## OH-terminated α-cristobalite SiO2(101) bearing 4.9 single Si–OH groups per square nanometer, C atom (in CH3AlClO3; bonded to 2 H, O and Al) of the adsorbed product of the step O-AlMeCl* + O3 → O-AlCl(CH2-OOOH)* (earlier: AlMe2Cl monomer binds at O-H and loses Me as CH4), adsorbate coverage of 0.61 per nm²
r²SCAN ΔSCF on r²SCAN+rVV10 geometries results
remark: not checked against measurements; the product may have lower forms
C 1s XPS chemical shift vs. gas-phase Al(CH3)2Cl (its C bonded to 3 H and Al): 1.13 eV
initial-state term of the C 1s core-level shift versus C with 3 H and Al neighbours in AlMe2Cl vapour: 1.90 eV
final-state part of the C 1s binding-energy shift vs. C bonded to 3 H and Al in gas-phase AlMe2Cl: -0.77 eV

## gaseous IrCp(CO)(NCMe), name: (acetonitrile)(carbonyl)(cyclopentadienyl)iridium
binary-encounter-Bethe (BEB) theory on G0W0 levels//ωB97X-D3(BJ) results
remark: not checked against measurements
total ionization cross section at an incident electron energy of 50 eV: 27.4 Å²
total ionization cross section at an incident electron energy of 70 eV: 29.0 Å²
total ionization cross section at an incident electron energy of 100 eV: 28.3 Å²
total ionization cross section at an incident electron energy of 200 eV: 22.7 Å²
total ionization cross section at an incident electron energy of 500 eV: 13.4 Å²
total ionization cross section at an incident electron energy of 1000 eV: 8.17 Å²

## one Sc atom filling a single Si vacancy 1.9 Å beneath the Co/Si-terminated (110) facet of CoSi2
rev-vdW-DF2 results
remark: this method missed its lab check on pure metals
E_sub (Sc replacing Si, solid Sc and Si as references): 0.18 eV
segregation energy E_seg with respect to the same type of site at a depth of 3.8 Å (negative if this site is favoured): 0.00 eV

## bare Ir(111), ordered monolayer of the phosphonic acid C12H27O3P (R-PO(OH)2 → RPO3* + H2, R = dodecyl), 4.49 molecules per nm², 2 per cell
BEEF-vdW on rev-vdW-DF2 geometries results
remark: not checked against measurements; a thicker slab probably binds a little more strongly
energy change per molecule on reaction of the gas with the uncoated surface (negative if energy is released): -1.05 eV

## Rh(111) with no preadsorbed species, band of the skeletal bend at CH bonded to two C and Rh (the 2nd highest in wavenumber of 3 such; 2 modes per cell) at the reacting site before the step C5H5* + H* → CpH (earlier: CpH dissociates at a bond to H), in-plane cell area of 1.0 nm²
r²SCAN+rVV10 results
remark: such values missed their lab check in r2SCAN+rVV10
harmonic freq. (intensity-weighted avg.): 604 cm^-1
harmonic wavenumber after deuteration (H → D): 516 cm^-1

## the reaction cyclo[C(CH2CH3)CH2CH2CH2CH2]* → cyclo[C(CH2CH3)CH2CH2CH2CH]* + H* on Al-terminated Ni2Al3(10-11)
harmonic transition-state theory on RPBE//rev-vdW-DF2 results
log₁₀ of the forward rate constant kf (s⁻¹) at 200 °C: 3.5
log₁₀ of the forward rate constant kf (s⁻¹) at 300 °C: 5.2
log₁₀ of the forward rate constant kf (s⁻¹) at 400 °C: 6.5
300 °C reverse rate constant per site at unit coverages, log10(k/s⁻¹): 2.0

## gallium nitride, Al atom occupying a Ga lattice site neighboring a Si atom occupying a Ga lattice site, charge +1, Cs symmetry, local vibrational mode: the 5th highest of 9 found about its light atoms, shared by the defect's Al and Si, in a phonon gap
DFT (r2SCAN) results
remark: its lab check passed, but had no case like this; further local modes may be missing
harmonic vibrational wavenumber: 429 cm^-1
ω_harm (defect ²⁸Si → ³⁰Si): 426 cm^-1

## surface reaction H2(a) → 2 H(a) on ruthenium (0001) precovered with 1.9 hfac per square nanometre, 1.59 nm² cell, hfac: hexafluoroacetylacetonate
r²SCAN+rVV10//rev-vdW-DF2 results
remark: not checked against measurements
ΔE of reaction with adsorbates at infinite separation: -0.84 eV

## monoclinic zirconia in P21/c, La atom occupying a Zr lattice site neighboring a Ti atom occupying a Zr lattice site, charge 0, spin 1/2, about C1 symmetry, nucleus: Ti with 6 O at 1.85 to 2.14 Å, part of the defect, 2.89 Å from the atom with the most spin
PBEsol on HSE06 geometries results
remark: not checked against measurements; a lower, rearranged state exists
⁴⁷Ti quadrupolar coupling constant: -16.5 MHz

## cleavage of the Ge–Ge bond in the Ge cluster model Ge(GeH3)(OH)2-GeH3 by aqueous HF2⁻, etchant at 1 mol/L, no additional explicit waters, associative path
PBE0-D3(BJ)/SMD//B3LYP-D4 results
remark: this method missed its lab check; with so few waters the separated reactants lie too high, so the etchant seems too reactive
relative Gibbs energy of the pre-reactive complex (25 °C, separated reactants as zero): 4.2 kJ mol⁻¹
ΔG of TS1 for Ge-F bond formation at 25 °C with respect to the separate reactants: 59.1 kJ mol⁻¹
ΔG for forming the first intermediate, an adduct, from the separate reactants at 25 °C: 30.7 kJ mol⁻¹
relative Gibbs energy ΔG of INT2 (bond cleaved, incoming group bound to the central atom, 25 °C, separated reactants as zero): 96.0 kJ mol⁻¹
G(TS3, 2 H transfers) − ΣG(isolated reactants) at 25 °C: 100.9 kJ mol⁻¹
free energy of the product complex with respect to the isolated reactants at 25 °C: 0.5 kJ mol⁻¹

## amine-functionalized monoclinic HfO2(001) bearing 3.8 bridging NH2 and 3.8 bridging OH groups per square nanometer, C atom (in C5HF6O2; bonded to H and 2 C) of reacted hexafluoroacetylacetone (enol) (split into C5HF6O2 (on Hf) and H (on O)), adsorbate coverage of 0.95 per nm²
PBEsol ΔSCF on r²SCAN+rVV10 geometries results
remark: not checked against measurements; the surface is metastable, as it has a lower form; other products may be lower
C 1s core-level shift (CLS) referenced to C bonded to H and 2 C atoms in gas-phase hexafluoroacetylacetone (Hhfac): -2.57 eV

## gallium zinc oxide (amorphous, 1 Ga per 2 Zn), O atom (bonded to 2 Ga and 1 Zn; 2.92 Å from the defect) at an O vacancy (charge +2; the missing O was bonded to 3 Zn; nearest metals Zn at 2.1 Å, Zn at 2.7 Å, Zn at 2.7 Å, Ga at 3.2 Å and Zn at 3.3 Å)
DFT (r2SCAN) results
remark: not checked against measurements; a learned potential made the glass; includes a lasting rearrangement of the glass; without the cell's charged background, about 0.2 eV higher per unit of positive charge; with the core hole its sign may differ
initial-state ΔBE(O 1s) vs. the O mean in the defect-free film: 0.05 eV
O 1s binding energy shift without final-state effects, relative to the same atom in the absence of the defect: -0.02 eV

## YAG (YAG), Ag atom occupying an Y lattice site
hybrid DFT (HSE06) results
remark: less sure for a partly filled d or f shell; a charge may not be stable; the host's gap may be too narrow
(+1/0) defect level above the top of the valence band: 0.63 eV
(+1/0) defect level below the bottom of the conduction band: 5.66 eV

## the aqueous cleavage of the Si-N bond of SiF3-NHSiF3 (a cluster model of silicon nitride) by HF with H3O⁺, 3 further explicit waters, etchant at 1 mol/L, its parts already together, associative path
r²SCAN-D4/SMD//B3LYP-D4 results
remark: this method missed its lab check; rough, as its top isn't a saddle; ωB97M-V's Si-N barriers are far below those from measured etch rates
Gibbs energy of activation at 25 °C taken as the largest increase from the reactants or any preceding minimum: 29.3 kJ mol⁻¹
log10 of the pseudo-first-order Eyring rate constant per bond in s⁻¹ at 25 °C and 1 mol/L preassociated etchant: 7.7

## TaSi2 in P6222, interstitial N, most stable site, N next to 2 Si and 1 Ta
DFT (r2SCAN) results
energy quantum of the softest of the three localised nitrogen vibrations with the host held fixed: 44 meV
ħω_2 of N in the frozen host (ω1 ≤ ω2 ≤ ω3): 90 meV
ħω_max of the three N modes (fixed host): 100 meV

## NbB2 in P6/mmm, interstitial Cl, most stable site, Cl taken from Cl2 gas
PBEsol on rescaled r²SCAN geometries results
remark: not checked against measurements; the real crystal is probably full of vacancies, unlike this ideal one; the small cell strains the interstitial, raising its energy
solution energy without ZPE correction: 11.04 eV
energy of solution corrected for zero-point vibrations using r2SCAN frequencies: 11.11 eV

## short-circuited Pt/o-Hf0.5Zr0.5O2/Pt heterostructure (polar Pca2_1 phase, all layers (111)-oriented), 6 cation planes thick, ordered alloy, fcc Pt strained to fit the film, abrupt single-domain model, polarization counted from cubic fluorite, with 1 O removed for each outermost cation at its top interface, polarized away from the top interface, at the interface that the polarization points away from
r²SCAN+rVV10 results
remark: not checked against measurements
number of contacts per unit area between film Hf and electrode Pt atoms: 15.5 per nm²
shortest Hf(film)–Pt(electrode) distance: 2.55 angstrom
average Hf(film)–Pt(electrode) bond length: 2.87 angstrom
number of contacts per unit area between film Zr and electrode Pt atoms: 17.7 per nm²
shortest Zr(film)–Pt(electrode) distance: 2.63 angstrom
average Zr(film)–Pt(electrode) bond length: 3.07 angstrom

## fluorinated ZnO(10-10) in the wurtzite structure, 11.9×10¹⁴ F/cm², ligand transfer F* + SiF2Cl2 → Cl* + SiF3Cl, which hands Cl to a top Zn atom (originally bonded to 4 F and 1 O), surface area of 1.34 nm² per cell
r²SCAN+rVV10 results
remark: the surface is metastable, as it has a lower form
new Cl–Zn bond length in the product: 2.29 angstrom

## TiN(001)/a-HfO2/a-SiO2/TiN(001) with 1.7 nm⁻² of excess O, Si atom (bonded to 3 O at 1.64 to 1.65 Å and 1 N at 1.67 Å; bonded to the added N; 3.6 Å into the amorphous SiO2 from the electrode's outer plane) at N on O's site (2.1 Å into the amorphous SiO2 from the electrode's outer plane) in a stack
PBEsol ΔSCF on r²SCAN geometries results
remark: atoms' shifts narrowly missed their lab check; one small model of the interface; the stack has a lower, rebuilt form; the frozen core made Si's shifts 12% too large in test molecules
defect-induced shift in the Si 2p binding energy of the same atom: -0.83 eV
initial-state part of the defect-induced Si 2p BE shift (same atom, with vs. without the defect): -0.57 eV
final-state contribution to the Si 2p core-level shift relative to the same atom without the defect: -0.26 eV

## rhodium aluminide in Pm-3m, Au diffusion by exchange with a vacancy, Rh-substitutional, in a pair with V_Rh, rich limits at Δμi = 0 or zero vacancy formation energy, whichever is reached first, without other compounds
DFT (r2SCAN) results
remark: this method missed its lab check; an upper bound; diffusion in real samples may be far faster
activation energy for diffusion including vacancy formation in the rhodium-rich limit: 5.02 eV
activation energy for diffusion including vacancy formation in the aluminum-rich limit: 3.24 eV

## B diffusion along the Σ11 (332)[1-10] symmetric tilt grain boundary in bcc Mo
DFT (PBEsol) results
remark: the same calculation in r2SCAN missed its lab check
energy of B in the substitutional position above its ground-state configuration there: 0.89 eV
relative energy of interstitial B, referenced to the most stable B state there: 0.00 eV

## β-silicon nitride in P63/m, P atom occupying a Si lattice site, q = -3, P relaxed off-site to a vacancy–interstitial-like geometry, no electron–phonon scattering, defect density 1e20 cm⁻³
PBEsol (partly with r²SCAN force constants) + T-matrix and Boltzmann transport results
remark: the same calculation in r2SCAN missed its lab check on dopants that give free carriers; the defect's scattering is probably a little low; may not be converged in the phonon mesh; this method makes the pure crystal's conductivity far too high
in-plane (⊥ c) lattice thermal conductivity at 300 K: 55.8 W/m·K
κph(300 K) along c: 89.9 W/m·K

## 4H-silicon carbide, B atom occupying a Si lattice site neighboring interstitial O, 4H polytype, charge 0, C1 but nearly Cs symmetry, local vibrational mode: the 2nd highest of 3
DFT (r2SCAN) results
isotopic shift Δν in the harmonic approximation (¹⁰B relative to ¹¹B at the B atom of the defect): 25.7 cm^-1

## HfF4(-111), reaction Hf* + F* + CH3OH(g) → Hf(OCH3)* + HF(g) at a top Hf atom (originally bonded to 6 F), 1.78 nm² cell
ωB97M-V//r²SCAN+rVV10 results
remark: not checked against measurements
energy of reaction for ligand uptake: 0.04 eV

## one oxygen atom introduced into the amorphous Ti38B25N37 structure, averaged over structural models, excluding tunneling
r²SCAN + harmonic transition-state theory results
remark: not checked against measurements; a cell of the glass isn't fully settled; the settled glass's own saddles weren't calculated, which makes the barrier unsure; mostly host atoms move at a saddle, so the prefactor is poor; a most stable site has a host atom moved to another place, and a lower one may have been missed; a site's energy may be too low, if the glass itself settled; for H in metallic glasses such barriers are mostly above the measured ones; a learned potential made the glass; may be off by several orders of magnitude
decadic logarithm of the 25 °C diffusion constant in m²/s: -63.7
decadic logarithm of the 100 °C diffusion constant in m²/s: -52.3
decadic logarithm of the 400 °C diffusion constant in m²/s: -32.0

## rutile germanium dioxide in P42/mnm, interstitial Pt
G0W0 from r²SCAN + r²SCAN relaxation energies results
remark: a lower state may be missing; spin-orbit coupling matters here, and is left out; less sure for a partly filled d or f shell; an unsure finite-size correction; a charge may not be stable; the host's gap may be too narrow; not converged with the cell's size; not checked against measurements
(+4/+3) defect level above the top of the valence band: 1.64 eV
(+3/+2) defect level above the top of the valence band: 1.63 eV

## wurtzite AlN in P63mc, Zr on Al's site next to Zr on Al's site, charge +1, spin 1/2, about Cs symmetry, nucleus: Zr with 4 N at 2.04 to 2.09 Å, part of the defect and with the most spin, mean of 2 alike
r²SCAN on HSE06 geometries results
remark: hardly checked against measurements for such a metal; the orbital term is left out, and may be large; the isotropic part lacks core polarization; in a test radical the isotropic part was over 25% off the all-electron value
⁹¹Zr anisotropic hyperfine coupling constant b (A∥ = a + 2b): -25.6 MHz

## tetragonal (P42/nmc) HfO2 with Sr on 3.12% of the cation sites, compensating vacancies on 1.56% of the O sites and uncompensated vacancies on 3.12% of the O sites, stress-free, one quasi-random Hf31SrO61 cell
DFT (r2SCAN) results
remark: the same calculation in r2SCAN+rVV10 missed its lab check; the tetragonal cell is distorted, and is tetragonal only on average
energy difference from the polar Pca2_1 phase, E − E(Pca2_1): 38.3 meV per formula unit

## ZrC in Fm-3m, Sn migration by the vacancy mechanism, on Zr's site, paired with a vacancy of Zr
PBEsol on r²SCAN geometries results
remark: the same calculation in r2SCAN missed its lab check; a lower path may be missing
activation energy of diffusion at a fixed vacancy concentration: 3.14 eV

## initially bare tetragonal SrTiO3(001), SrO-ended, after replacing 9.9 O per nm² by S, surface area of 1.21 nm² per cell
r²SCAN+rVV10 results
remark: the slab may be too thin; this coverage is unstable against its neighbours, or a lower structure was missed
mean Bader charge before modification of surface Ti bonded to 1 S of the added atoms: 2.32 e
final-state mean Bader charge of surface titanium bonded to 1 added S: 2.25 e
average initial length of the Ti–O back bonds left unbroken by the modification, for surface Ti atoms that bond to 1 added S: 1.950 angstrom
mean Ti–O back-bond length after modification, intact back bonds of surface Ti bonded to 1 added S: 1.959 angstrom

## gaseous Hf(NiPr2)(OMe)3, name: (diisopropylamido)trimethoxohafnium
ωB97X-D3(BJ) results
stockholder (Hirshfeld) charge on Hf: 0.79 e
Hirshfeld fragment charge, NiPr₂: -0.13 e
minimum q_Hirshfeld among the OMe ligands: -0.23 e
highest sum of Hirshfeld atomic charges within one methoxide ligand: -0.20 e

## indium zinc oxide (amorphous, 1 In per 1 Zn), O atom (bonded to 1 In and 3 Zn; to 1 In and 2 Zn without the defect; 3.19 Å from the defect) at interstitial H (charge +1; as a hydroxyl; nearest metals Zn at 2.5 Å, Zn at 2.6 Å, Zn at 2.6 Å, In at 2.6 Å and In at 2.8 Å)
DFT (r2SCAN) results
remark: such values missed their lab check; a learned potential made the glass; the sign means little, as η is near 1
¹⁷O quadrupolar coupling constant C_Q: -3.66 MHz
quadrupolar asymmetry parameter ηQ: 1